Calculated properties

the gas-phase dissociation Ni(CO)2⁺ → Ni(CO) + CO⁺ / ωB97M-V//ωB97X-D3(BJ) (remark: not checked against measurements; unsure, as CCSD(T) disagrees; the double hybrid and the other functionals disagree) / dissociation energy at 0 K: 8.69 eV
an isolated pair of neutral Hf and Ta atoms, lowest electronic state found, head-on collision, by centre-of-mass energy / scalar-relativistic Hartree-Fock (remark: not checked against measurements; lacks spin-orbit coupling, which matters here) / distance of closest approach (at 1 eV): 2.175 Å / distance of closest approach (at 3 eV): 1.940 Å / distance of closest approach (at 10 eV): 1.696 Å / distance of closest approach (at 30 eV): 1.464 Å / distance of closest approach (at 100 eV): 1.201 Å
Pca21-phase ZrO<sub>2</sub> doped with 3.12% Al and 3.12% Ga (cation-site basis) and containing 1.56% compensating O vacancies (O-site basis), mechanically free, single Zr<sub>30</sub>AlGaO<sub>63</sub> SQS, monodomain, long axis as 1, polarization as 3, sign of P taken from the fluorite reference / r2SCAN (remark: not checked against measurements) / elastic constant C44: 67 GPa / elastic constant C55: 51 GPa / elastic constant C66: 87 GPa
wurtzite Al<sub>0.75</sub>Sc<sub>0.25</sub>N with silicon substituted on 6.25% of cation sites and a compensating cation-vacancy concentration of 2.08% of cation sites, (0001) growth plane, +3% biaxial strain, disorder represented by a single quasi-random Al<sub>32</sub>Sc<sub>12</sub>Si<sub>3</sub>N<sub>48</sub> supercell / r2SCAN+rVV10 / effective coordination number of N: 3.6 / mean bond length of N: 1.935 Å
MoO<sub>2</sub>NCl* on the Mo/N-terminated β-Mo<sub>2</sub>N(001) surface / rev-vdW-DF2 (remark: this method missed its lab check) / formation energy (against Mo(s), HCl(g), NH3(g), H2O(g) and H2(g)): -3.77 eV
monoclinic HfO2 (P21/c), interstitial W, charge +1, spin 1/2, about C1 symmetry, nucleus: O with 3 Hf at 2.03 to 2.12 Å, 2.93 Å from the atom with the most spin / HSE06 / principal ¹⁷O hyperfine value (smallest in size): -17.0 MHz / principal ¹⁷O hyperfine value (middle in size): -17.1 MHz / principal ¹⁷O hyperfine value (largest in size): -29.1 MHz / core-polarization part of the isotropic ¹⁷O hyperfine coupling: 2.89 MHz
amorphous indium gallium zinc oxide with an atomic ratio of In:Ga:Zn = 3:1:2, O atom (bonded to 1 In, 1 Ga and 2 Zn; 2.77 Å from the defect) at an O vacancy (charge +2; the missing O was bonded to 2 In and 1 Ga; nearest metals In at 2.2 Å, In at 2.5 Å, Ga at 3.0 Å, Ga at 3.1 Å and In at 3.3 Å) / LAK on r2SCAN geometries (remark: such values missed their lab check; a learned potential made the glass; includes a lasting rearrangement of the glass) / quadrupole coupling C_Q of ¹⁷O: -2.82 MHz
dissociative electron attachment to gas-phase TeHF yielding TeF⁻ + H / CCSD(T)//ωB97X-D3(BJ) (remark: not checked against measurements) / thermochemical threshold energy at 0 K: 0.50 eV
Si<sub>3</sub>N<sub>4</sub> on (111)-oriented Si, Si atom (bonded to 1 H at 1.48 Å and 3 N at 1.70 to 1.74 Å; 5.1 Å into the amorphous Si3N4 from the interface) in a stack / HSE06 ΔSCF (remark: atoms' shifts narrowly missed their lab check; one small model of the interface; the frozen core made Si's shifts 12% too large in test molecules; includes this model's interface dipole) / core-level Si 2p binding-energy shift (relative to the mean line inside the Si): 1.97 eV
a free-standing (100) film of 5 cation layers cut from α-PbO2-type (Pbcn) GeO2, indexed on a 4.3 × 5.3 × 4.8 Å cell, bare / one-shot HSE06 on r2SCAN+rVV10 orbitals and geometries (remark: this method missed its lab check; the k-mesh can miss a band edge) / ionisation energy (from the bulk band edge, mean of both faces): 10.12 eV
(001)-(2×1) surface of Si<sub>0.5</sub>Ge<sub>0.5</sub> strained to silicon (−2.0%), hydrogen-terminated away from the reaction site, reaction SiHCl3(g) → SiHCl2* + Cl* (dissociative adsorption) at the two atoms of one dimer (bare Si and bare Si), surface supercell of 2.36 nm² / rev-vdW-DF2//r2SCAN+rVV10 (remark: not checked against measurements; one random arrangement of the alloy) / adsorption energy before reaction (negative if bound): -0.40 eV / reaction energy (from the separated reactants to the product): -2.20 eV
gas-phase dissociative electron attachment e⁻ + Si(CH2SiMe3)Cl3 → SiCl3 + CH2SiMe3⁻ / PBE0-D3(BJ)//ωB97X-D3(BJ) (remark: not checked against measurements) / thermochemical threshold energy at 0 K: 3.21 eV
amorphous indium gallium zinc oxide with an atomic ratio of In:Ga:Zn = 1:1:2, Zn atom (bonded to 4 O; 3.84 Å from the defect) at interstitial H (charge -1; as H on metal; nearest metals Zn at 1.5 Å, In at 2.0 Å, In at 3.3 Å, Zn at 3.6 Å and In at 3.7 Å) / LAK on r2SCAN geometries (remark: such values missed their lab check; a learned potential made the glass; usually not the lowest form at this charge; includes a lasting rearrangement of the glass) / quadrupole coupling C_Q of ⁶⁷Zn: 19.6 MHz
oxygen-deficient Sc-doped rutile TiO<sub>2</sub> (2 Ti-site Sc and 1 O vacancy in 8 f.u.), (001) film held at 0% biaxial epitaxial strain, most favorable configuration found, Imm2 (No. 44) / PBEsol (remark: not checked against measurements) / strain energy relative to the stress-free cell: 0.0 meV per formula unit / mean in-plane stress (positive if tensile): 0.0 GPa
c-silicon, nitrogen on a lattice site next to carbon on a lattice site, charge 0, spin 1/2, about C3v symmetry, nucleus: Si with 4 Si at 2.35 to 2.36 Å, 6.14 Å from the atom with the most spin, mean of 3 alike / HSE06 (remark: sensitive to the k-mesh; the isotropic part lacks core polarization) / isotropic ²⁹Si hyperfine coupling a: -4.13 MHz / axial ²⁹Si hyperfine coupling b (A∥ = a + 2b): -1.05 MHz
gas-phase reaction [CaI2]2 → 2 CaI2 / ωB97M-V//PBE0-D3(BJ) (remark: not checked against measurements) / dissociation enthalpy at 298 K: 193.3 kJ/mol / Gibbs energy of reaction at 298 K and 1 bar: 146 kJ/mol / Gibbs energy of reaction at 500 K and 1 bar: 113 kJ/mol / Gibbs energy of reaction at 700 K and 1 bar: 80 kJ/mol
the aqueous equilibrium [Ru(H2O)6]³⁺ + NCS⁻ ⇌ [Ru(NCS)(H2O)5]²⁺ + H2O, ligand, in any protonation state: thiocyanate / r2SCAN-D4/SMD//B3LYP-D4 with 12 explicit outer waters (remark: the same calculation in ωB97M-V/SMD missed its lab check; the method's mean absolute error on like measurements is 1.9 log units) / log10 of the binding constant at 25 °C: 7.0
aqueous-phase silicon–nitrogen bond hydrolysis assisted by H<sub>3</sub>PO<sub>4</sub> in silicon nitride modeled as the Si(OH)<sub>2</sub>F-NHSiH<sub>3</sub> cluster, with 3 extra explicit water molecules and 1 M etchant, via an associative route / LC-ωPBE-D3(BJ)/SMD//B3LYP-D4 (remark: this method missed its lab check) / Gibbs energy of the fourth transition state relative to the separated reactants (Si-N breaks, 25 °C): 20.5 kJ/mol / Gibbs energy of the product complex relative to the separated reactants (25 °C): -21.1 kJ/mol
uncovered (110) face of molybdenum, O atom (in CH2O; bonded to C, and to 2 Mo of the surface) of the adsorbed product of the step OMe* → H2C=O* + H* (earlier: OMe is adsorbed alone), surface coverage 0.89 nm⁻² / r2SCAN ΔSCF on r2SCAN+rVV10 geometries (remark: not checked against measurements; the product may have lower forms) / core-level O 1s binding-energy shift (relative to O bonded to H and C in gaseous MeOH, after adding the adsorbate-free surface's work function): -3.26 eV / initial-state part of the O 1s shift (relative to O bonded to H and C in gaseous MeOH, after adding the adsorbate-free surface's work function): 1.58 eV / final-state (screening) part of the O 1s shift (relative to O bonded to H and C in gaseous MeOH, after adding the adsorbate-free surface's work function): -4.84 eV
gaseous Zr(OMe)4, name: tetramethoxozirconium / B2GP-PLYP-D3(BJ)//ωB97X-D3(BJ) (remark: not checked against measurements) / vertical ionization energy: 9.59 eV / adiabatic ionization energy: 9.04 eV
h-boron nitride (P6<sub>3</sub>/mmc), rhenium substitutional on boron, dopant-favourable growth limit, (Δμ_Re, Δμ_B) = (0, -1.77) eV with respect to the elements / r2SCAN+rVV10 with HSE06 band edges (remark: not converged with the cell's size; an unsure finite-size correction; not checked against measurements) / formation energy with Fermi level at valence band top (charge +3): 4.05 eV / formation energy with Fermi level at valence band top (charge +2): 3.06 eV / formation energy with Fermi level at valence band top (charge -3): 21.65 eV
bare CoSi2(111), ending in a Si-Co-Si trilayer, C atom (bonded to H, O and 2 C) of intact adsorbed iPrOH, coverage 0.91 per nm² / r2SCAN ΔSCF on r2SCAN+rVV10 geometries (remark: not checked against measurements) / core-level C 1s binding-energy shift (relative to C bonded to H, O and 2 C in gaseous iPrOH, after adding the adsorbate-free surface's work function): -0.10 eV / initial-state part of the C 1s shift (relative to C bonded to H, O and 2 C in gaseous iPrOH, after adding the adsorbate-free surface's work function): 2.28 eV / final-state (screening) part of the C 1s shift (relative to C bonded to H, O and 2 C in gaseous iPrOH, after adding the adsorbate-free surface's work function): -2.38 eV
aqueous Si-Si bond oxidation reaction SiH(SiH<sub>3</sub>)<sub>2</sub>-SiH<sub>3</sub> + Cl<sub>2</sub> (cluster model of silicon), microsolvated by 3 additional waters, 1 mol/L etchant, concerted oxidation / ωB97M-V/SMD//B3LYP-D4 (remark: this method missed its lab check) / Gibbs energy of the reactant complex relative to the separated reactants (25 °C): 30.2 kJ/mol / Gibbs energy of the transition state relative to the separated reactants (Si-Cl forms, Si-O forms, Si-Si breaks, Cl-Cl breaks and H transfer, 25 °C): 99.1 kJ/mol / Gibbs energy of the product complex relative to the separated reactants (25 °C): -351.0 kJ/mol
isolated neutral S–Nb atom pair, most stable electronic state found / scalar-relativistic r2SCAN / highest occupied orbital energy (0.5 Å apart): -3.27 eV / highest occupied orbital energy (0.6 Å apart): -3.36 eV / highest occupied orbital energy (0.7 Å apart): -2.90 eV / highest occupied orbital energy (0.8 Å apart): -3.07 eV / highest occupied orbital energy (0.9 Å apart): -3.36 eV / highest occupied orbital energy (1 Å apart): -3.23 eV